Computed values

compound & space group & system & method & result \\
\hline
L12 Pd₃Ti & - & (311) facet, 7.0 Å thick layer & PET-OMat-S (machine-learned potential) & surface energy 1.79 J/m2 \\
MgPt₄ScSi₂ & Amm2 & substitutional gold impurity at the platinum site (site 2 of 2), 1 out of 12 & GGA-PBEsol & substitution energy 0.87 eV \\
AlSr₃Zn₃ & P1̄ & neutral vacancy on the zinc sublattice (next to 2 Zn), 28-atom supercell & r²SCAN+D4 & density of states within about 0.4 eV of the Fermi level 0.661 states/eV per atom \\
CeHg & Pm-3m & - & r²SCAN+SOC & net moment 0.69 μB/atom \\
ordered In₀.₅Ga₀.₅O & R3̄m & (112̄0) facet, 7.5 Å thick layer & r2SCAN meta-GGA & surface energy 1.37 J/m2 \\
NiPt₁₄V & P4/mmm & neutral vacancy on the platinum sublattice (site 5 of 5), 32-atom supercell & GGA-PBEsol & density of states within about 0.4 eV of the Fermi level 1.265 states/eV per atom; spin polarisation near the Fermi level -5.29 %; net spin moment of the cell 2.052 μB; largest spin moment on one atom 0.651 μB \\
CNbRuZr & P6̄m2 & - & MS1 & density of states within about 0.4 eV of the Fermi level 0.606 states/eV per atom \\
CoIrMo₂ & P4/mmm & - & MS0 & calculated band gap 0.00 eV \\
ordered InP₀.₈Sb₀.₂ & Cm & (010) facet, 6.4 Å thick layer & r²SCAN+D3(BJ)-ATM & electron affinity 4.47 eV \\
CoIr₃ & C2/m & substitutional platinum impurity at the iridium site (next to 3 Co and 9 Ir), 1 out of 27 & GGA-PBEsol & lattice constant a 4.640 Å; lattice constant b 2.678 Å; lattice constant c 8.703 Å; mean distance from the doped site to its 12 nearest neighbours 2.683 Å; change in volume per atom 0.215 % \\
ordered Cd₀.₅Zn₀.₅S₀.₅Se₀.₅ & Pmn2₁ & (110) facet, 14.0 Å thick layer & MS1 & electron affinity 4.03 eV \\
AgGaMg₂S₄ & I4̄2m & - & DFT-LDA & energy of formation -1.05 eV/atom \\